Calculated properties

Within LAK, MnFeAlAs (space group P2₁, No. 4) (uniaxial strain ∥ [100]: +2%) is found to have a near-Fermi-level density of states (DOS, window half-width ≈ 0.2 eV) of 0.438 states/eV per atom, a spin polarisation of the electronic states near the Fermi level of -6.13 % and a largest on-site spin moment of 2.867 Bohr magnetons.

SrPbRu₂O₆ (space group I4̄2m, No. 121) was studied in optB88-vdW, where its near-Fermi-level density of states (DOS, window half-width ≈ 0.2 eV) equals 0.591 states/eV per atom, its spin polarisation of the electronic states near the Fermi level equals -23.21 % and its largest on-site spin moment equals 0.929 Bohr magnetons.

Within r2SCAN, SnSi₂CGe₂ (space group I4̄m2, No. 119) is found to have a near-Fermi-level density of states (DOS, window half-width ≈ 0.2 eV) of 0.204 states/eV per atom.

Within PBE, CoNiGeSi (space group P2₁/m, No. 11) ((010) plane strained biaxially by +1%) is found to have a near-Fermi-level density of states (DOS, window half-width ≈ 0.2 eV) of 0.369 states/eV per atom.

Within BLYP, HfZr₃ (space group P6₃/mmc, No. 194) ((0001) plane strained biaxially by +1.6%) is found to have a near-Fermi-level density of states (DOS, window half-width ≈ 0.2 eV) of 0.933 states/eV per atom.

TiMo₆Al (space group Pm3̄, No. 200) (uniaxial strain ∥ [111]: +3%) was studied in PBE, where its near-Fermi-level density of states (DOS, window half-width ≈ 0.2 eV) equals 0.715 states/eV per atom, its total energy per atom referenced to zero strain equals 7.991 meV atom⁻¹ and its applied uniaxial stress (σ > 0 for tension) equals 5.667 GPa.

InLiSe (space group P4/mmm, No. 123) was studied in WC, where its near-Fermi-level density of states (DOS, window half-width ≈ 0.2 eV) equals 0.331 states/eV per atom.

BaSrIrO₄ (space group I4mm, No. 107) was studied in r2SCAN, where its near-Fermi-level density of states (DOS, window half-width ≈ 0.2 eV) equals 0.515 states/eV per atom.

FePdSi4 (space group R-3m) (-2.25% biaxial strain in the (0001) plane) was studied in WC, where its near-Fermi-level density of states (DOS, window half-width ≈ 0.2 eV) equals 0.306 states/eV per atom.

Within PBEsol, TiTaRu₂ (space group P4/mmm, No. 123) is found to have a near-Fermi-level density of states (DOS, window half-width ≈ 0.2 eV) of 0.778 states/eV per atom and an average band velocity magnitude at EF of 3.471 10⁵ m/s.

Ac₂ZnSn (space group Fm3̄m, No. 225) ((001) plane strained biaxially by +0.5%) was studied in PBEsol, where its near-Fermi-level density of states (DOS, window half-width ≈ 0.2 eV) equals 0.881 states/eV per atom, its average band velocity magnitude at EF equals 3.711 10⁵ m/s, its total energy per atom referenced to zero strain equals 0.251 meV atom⁻¹ and its mean biaxial stress (tension positive) equals 0.238 GPa.

Ti3Co3Ge2Si (space group P-62m) was studied in PBE, where its near-Fermi-level density of states (DOS, window half-width ≈ 0.2 eV) equals 0.845 states/eV per atom and its largest on-site spin moment equals 0.000 Bohr magnetons.